DFT results

| Formula | Symmetry | Theory | Remark | Highest-frequency Γ mode without LO–TO splitting [1/cm] |
|---|---|---|---|---|
| SrMnF6 | R-3m | r2SCAN meta-GGA | without LO-TO splitting | 631 |